Q: What does DFT-HSE06 give for a N_{O}-P_{Ge} pair in alpha-quartz germania (P3121) (charge-state-specific ground-state geometry) (remark: not checked against measurements)?
A: The formation energy change ΔE_form of the defect in charge state 0 for a -1.5% hydrostatic change in cell volume is -31 meV, the formation energy change ΔE_form of the defect in charge state 0 for a +1.5% hydrostatic change in cell volume is 31 meV, the formation enthalpy change of the defect in charge state 0 with -2% equibiaxial strain in the (001) plane is -40 meV, the formation enthalpy change of the defect in charge state 0 with +2% equibiaxial strain in the (001) plane is 45 meV, the formation energy at -1% strain under [100] uniaxial stress relative to the unstrained crystal, charge state 0, energetically most favourable orientation is -20 meV and the formation energy at +1% strain under [100] uniaxial stress relative to the unstrained crystal, charge state 0, energetically most favourable orientation is -4 meV.

Q: What does DFT-HSE06 give for an Al_{Si}-O_{C} pair in zinc blende silicon carbide (charge-state-specific ground-state geometry) (remark: not checked against measurements)?
A: The variation in defect formation energy with Fermi level at the top of the valence band, charge state +1, isotropic volume change of -1.5% is 21 meV, the variation in defect formation energy with Fermi level at the top of the valence band, charge state +1, isotropic volume change of +1.5% is -23 meV, the change in defect formation energy at -2% biaxial strain in the (001) plane, most favorable orientation, charge state +1, Fermi level at the VBM is 102 meV, the change in defect formation energy at +2% biaxial strain in the (001) plane, most favorable orientation, charge state +1, Fermi level at the VBM is 88 meV, the formation enthalpy change of the defect in charge state +1 with uniaxial loading along [110] to -1% strain, preferred orientation, Fermi energy at the valence-band edge is 75 meV and the formation enthalpy change of the defect in charge state +1 with uniaxial loading along [110] to +1% strain, preferred orientation, Fermi energy at the valence-band edge is 24 meV.

Task: estimate the DFT-HSE06 result for a Cl_{O}-Si_{Al} pair in alpha-aluminum oxide (R-3c) (charge-state-specific ground-state geometry) (remark: the supercell may bias an open shell's anisotropy; not checked against measurements).
Answer: variation in defect formation energy with Fermi level at the top of the valence band, charge state -1, isotropic volume change of -1.5% 546 meV, variation in defect formation energy with Fermi level at the top of the valence band, charge state -1, isotropic volume change of +1.5% -541 meV, E_form(ε_biax = -2%) − E_form(ε_biax = 0), (001) plane, q = -1, EF = EV 1241 meV, E_form(ε_biax = +2%) − E_form(ε_biax = 0), (001) plane, q = -1, EF = EV -1469 meV, formation enthalpy change of the defect in charge state -1 with uniaxial loading along [100] to -1% strain, preferred orientation, Fermi energy at the valence-band edge 155 meV and formation enthalpy change of the defect in charge state -1 with uniaxial loading along [100] to +1% strain, preferred orientation, Fermi energy at the valence-band edge -328 meV

Q: What does DFT-HSE06 give for an As_{N}-Li_{Ga} pair in wurtzite gallium nitride (charge-state-specific ground-state geometry) (remark: not checked against measurements)?
A: The formation energy change ΔE_form of the defect in charge state 0 for a -1.5% hydrostatic change in cell volume is 175 meV, the formation energy change ΔE_form of the defect in charge state 0 for a +1.5% hydrostatic change in cell volume is -184 meV, the formation enthalpy change of the defect in charge state 0 with -2% equibiaxial strain in the (001) plane is 60 meV, the formation enthalpy change of the defect in charge state 0 with +2% equibiaxial strain in the (001) plane is -170 meV, the formation energy at -1% strain under [100] uniaxial stress relative to the unstrained crystal, charge state 0, energetically most favourable orientation is -133 meV and the formation energy at +1% strain under [100] uniaxial stress relative to the unstrained crystal, charge state 0, energetically most favourable orientation is -101 meV.

Task: estimate the DFT-HSE06 result for an Al_{Si}-C_{Si} pair in β-silicon nitride (P63/m) (charge-state-specific ground-state geometry) (remark: not checked against measurements).
Answer: variation in defect formation energy with Fermi level at the top of the valence band, charge state -1, isotropic volume change of -1.5% -163 meV, variation in defect formation energy with Fermi level at the top of the valence band, charge state -1, isotropic volume change of +1.5% 153 meV, E_form(ε_biax = -2%) − E_form(ε_biax = 0), (001) plane, q = -1, EF = EV -398 meV, E_form(ε_biax = +2%) − E_form(ε_biax = 0), (001) plane, q = -1, EF = EV 313 meV, formation enthalpy change of the defect in charge state -1 with uniaxial loading along [100] to -1% strain, preferred orientation, Fermi energy at the valence-band edge -74 meV and formation enthalpy change of the defect in charge state -1 with uniaxial loading along [100] to +1% strain, preferred orientation, Fermi energy at the valence-band edge 37 meV

Q: What does DFT-HSE06 give for F on O's site next to Ge on Y's site in cubic Y2O3 (Ia-3) (in its lowest form at each charge) (remark: the supercell may bias an open shell's anisotropy; not checked against measurements)?
A: The variation in defect formation energy with Fermi level at the top of the valence band, charge state -1, isotropic volume change of -1.5% is 105 meV, the variation in defect formation energy with Fermi level at the top of the valence band, charge state -1, isotropic volume change of +1.5% is -113 meV, the change in defect formation energy at -2% biaxial strain in the (001) plane, most favorable orientation, charge state -1, Fermi level at the VBM is 35 meV, the change in defect formation energy at +2% biaxial strain in the (001) plane, most favorable orientation, charge state -1, Fermi level at the VBM is -292 meV, the formation enthalpy change of the defect in charge state -1 with uniaxial loading along [110] to -1% strain, preferred orientation, Fermi energy at the valence-band edge is -24 meV and the formation enthalpy change of the defect in charge state -1 with uniaxial loading along [110] to +1% strain, preferred orientation, Fermi energy at the valence-band edge is -71 meV.

Task: estimate the DFT-HSE06 result for a Si_{Zr}-Y_{Zr} pair in baddeleyite (zirconium dioxide) (charge-state-specific ground-state geometry) (remark: not checked against measurements).
Answer: variation in defect formation energy with Fermi level at the top of the valence band, charge state -1, isotropic volume change of -1.5% 193 meV, variation in defect formation energy with Fermi level at the top of the valence band, charge state -1, isotropic volume change of +1.5% -172 meV, E_form(ε_biax = -2%) − E_form(ε_biax = 0), (001) plane, q = -1, EF = EV -56 meV, E_form(ε_biax = +2%) − E_form(ε_biax = 0), (001) plane, q = -1, EF = EV -106 meV, strain-induced shift in formation energy for charge state q = -1 with EF at the valence band maximum, uniaxial stress along [100], ε = -1% 51 meV and strain-induced shift in formation energy for charge state q = -1 with EF at the valence band maximum, uniaxial stress along [100], ε = +1% -49 meV

Q: What does DFT-HSE06 give for a Li_{Be}-V_{Be} pair in wurtzite beryllium oxide (charge-state-specific ground-state geometry) (remark: not checked against measurements)?
A: The variation in defect formation energy with Fermi level at the top of the valence band, charge state -1, isotropic volume change of -1.5% is 165 meV, the variation in defect formation energy with Fermi level at the top of the valence band, charge state -1, isotropic volume change of +1.5% is -174 meV, the E_form(ε_biax = -2%) − E_form(ε_biax = 0), (001) plane, q = -1, EF = EV is 385 meV, the E_form(ε_biax = +2%) − E_form(ε_biax = 0), (001) plane, q = -1, EF = EV is -587 meV, the formation enthalpy change of the defect in charge state -1 with uniaxial loading along [100] to -1% strain, preferred orientation, Fermi energy at the valence-band edge is 65 meV and the formation enthalpy change of the defect in charge state -1 with uniaxial loading along [100] to +1% strain, preferred orientation, Fermi energy at the valence-band edge is -137 meV.

Q: What does DFT-HSE06 give for a Mg_{C}-O_{C} pair in carbon (C) (Fd-3m) (charge-state-specific ground-state geometry)?
A: The variation in defect formation energy with Fermi level at the top of the valence band, charge state -1, isotropic volume change of -1.5% is 541 meV, the variation in defect formation energy with Fermi level at the top of the valence band, charge state -1, isotropic volume change of +1.5% is -534 meV, the change in defect formation energy at -2% biaxial strain in the (001) plane, most favorable orientation, charge state -1, Fermi level at the VBM is 746 meV, the change in defect formation energy at +2% biaxial strain in the (001) plane, most favorable orientation, charge state -1, Fermi level at the VBM is -1699 meV, the formation enthalpy change of the defect in charge state -1 with uniaxial loading along [110] to -1% strain, preferred orientation, Fermi energy at the valence-band edge is 158 meV and the formation enthalpy change of the defect in charge state -1 with uniaxial loading along [110] to +1% strain, preferred orientation, Fermi energy at the valence-band edge is -498 meV.

Q: What does DFT-HSE06 give for a P_{Si}-P_{Si} pair in zircon-type ZrSiO4 (charge-state-specific ground-state geometry) (remark: not checked against measurements)?
A: The formation energy change ΔE_form of the defect in charge state 0 for a -1.5% hydrostatic change in cell volume is 61 meV, the formation energy change ΔE_form of the defect in charge state 0 for a +1.5% hydrostatic change in cell volume is -75 meV, the formation enthalpy change of the defect in charge state 0 with -2% equibiaxial strain in the (001) plane is 22 meV, the formation enthalpy change of the defect in charge state 0 with +2% equibiaxial strain in the (001) plane is -87 meV, the formation energy at -1% strain under [100] uniaxial stress relative to the unstrained crystal, charge state 0, energetically most favourable orientation is 2 meV and the formation energy at +1% strain under [100] uniaxial stress relative to the unstrained crystal, charge state 0, energetically most favourable orientation is -17 meV.

Q: What does DFT-HSE06 give for the Hf_{Ga} defect in 3C-gallium phosphide (charge-state-specific ground-state geometry) (remark: not checked against measurements)?
A: The formation energy change ΔE_form of the defect in charge state 0 for a -1.5% hydrostatic change in cell volume is 97 meV, the formation energy change ΔE_form of the defect in charge state 0 for a +1.5% hydrostatic change in cell volume is -94 meV, the change in defect formation energy at -2% biaxial strain in the (001) plane, most favorable orientation, charge state 0 is 58 meV, the change in defect formation energy at +2% biaxial strain in the (001) plane, most favorable orientation, charge state 0 is -223 meV, the formation energy at -1% strain under [110] uniaxial stress relative to the unstrained crystal, charge state 0, energetically most favourable orientation is 15 meV and the formation energy at +1% strain under [110] uniaxial stress relative to the unstrained crystal, charge state 0, energetically most favourable orientation is -52 meV.

Task: estimate the DFT-HSE06 result for a S_{O}-V_{O} pair in monoclinic gallium(III) oxide (charge-state-specific ground-state geometry) (remark: not checked against measurements).
Answer: formation energy change ΔE_form of the defect in charge state 0 for a -1.5% hydrostatic change in cell volume 115 meV, formation energy change ΔE_form of the defect in charge state 0 for a +1.5% hydrostatic change in cell volume -120 meV, formation enthalpy change of the defect in charge state 0 with -2% equibiaxial strain in the (001) plane -11 meV, formation enthalpy change of the defect in charge state 0 with +2% equibiaxial strain in the (001) plane -29 meV, strain-induced shift in formation energy for charge state q = 0, uniaxial stress along [100], ε = -1% 24 meV and strain-induced shift in formation energy for charge state q = 0, uniaxial stress along [100], ε = +1% -32 meV

Q: What does DFT-HSE06 give for Sc on Hf's site next to Si on Hf's site in HfO2 (Pca21) (in its lowest form at each charge) (remark: the supercell may bias an open shell's anisotropy; not checked against measurements)?
A: The variation in defect formation energy with Fermi level at the top of the valence band, charge state -2, isotropic volume change of -1.5% is 90 meV, the variation in defect formation energy with Fermi level at the top of the valence band, charge state -2, isotropic volume change of +1.5% is -97 meV, the E_form(ε_biax = -2%) − E_form(ε_biax = 0), (001) plane, q = -2, EF = EV is 62 meV, the E_form(ε_biax = +2%) − E_form(ε_biax = 0), (001) plane, q = -2, EF = EV is -230 meV, the strain-induced shift in formation energy for charge state q = -2 with EF at the valence band maximum, uniaxial stress along [100], ε = -1% is -19 meV and the strain-induced shift in formation energy for charge state q = -2 with EF at the valence band maximum, uniaxial stress along [100], ε = +1% is 10 meV.

Q: What does DFT-HSE06 give for the Ag_{In} defect in bixbyite indium(III) oxide (Ia-3) (charge-state-specific ground-state geometry) (remark: not checked against measurements)?
A: The formation energy change ΔE_form of the defect in charge state 0 for a -1.5% hydrostatic change in cell volume is 14 meV, the formation energy change ΔE_form of the defect in charge state 0 for a +1.5% hydrostatic change in cell volume is -18 meV, the change in defect formation energy at -2% biaxial strain in the (001) plane, most favorable orientation, charge state 0 is -21 meV, the change in defect formation energy at +2% biaxial strain in the (001) plane, most favorable orientation, charge state 0 is -95 meV, the formation energy at -1% strain under [110] uniaxial stress relative to the unstrained crystal, charge state 0, energetically most favourable orientation is -65 meV and the formation energy at +1% strain under [110] uniaxial stress relative to the unstrained crystal, charge state 0, energetically most favourable orientation is -62 meV.

Task: estimate the DFT-HSE06 result for Au on Si's site next to Sn on Si's site in diamond cubic Si (Fd-3m) (in its lowest form at each charge) (remark: the spin is unsure).
Answer: variation in defect formation energy with Fermi level at the top of the valence band, charge state +1, isotropic volume change of -1.5% 127 meV, variation in defect formation energy with Fermi level at the top of the valence band, charge state +1, isotropic volume change of +1.5% -124 meV, change in defect formation energy at -2% biaxial strain in the (001) plane, most favorable orientation, charge state +1, Fermi level at the VBM -24 meV, change in defect formation energy at +2% biaxial strain in the (001) plane, most favorable orientation, charge state +1, Fermi level at the VBM -199 meV, formation enthalpy change of the defect in charge state +1 with uniaxial loading along [110] to -1% strain, preferred orientation, Fermi energy at the valence-band edge 48 meV and formation enthalpy change of the defect in charge state +1 with uniaxial loading along [110] to +1% strain, preferred orientation, Fermi energy at the valence-band edge -123 meV

Task: estimate the DFT-HSE06 result for P on Te's site next to a vacancy of Zn in ZnTe (F-43m) (in its lowest form at each charge) (remark: the pair may not be bound; not checked against measurements).
Answer: variation in defect formation energy with Fermi level at the top of the valence band, charge state -3, isotropic volume change of -1.5% -146 meV, variation in defect formation energy with Fermi level at the top of the valence band, charge state -3, isotropic volume change of +1.5% 124 meV, change in defect formation energy at -2% biaxial strain in the (001) plane, most favorable orientation, charge state -3, Fermi level at the VBM -376 meV, change in defect formation energy at +2% biaxial strain in the (001) plane, most favorable orientation, charge state -3, Fermi level at the VBM -158 meV, formation enthalpy change of the defect in charge state -3 with uniaxial loading along [110] to -1% strain, preferred orientation, Fermi energy at the valence-band edge -192 meV and formation enthalpy change of the defect in charge state -3 with uniaxial loading along [110] to +1% strain, preferred orientation, Fermi energy at the valence-band edge -41 meV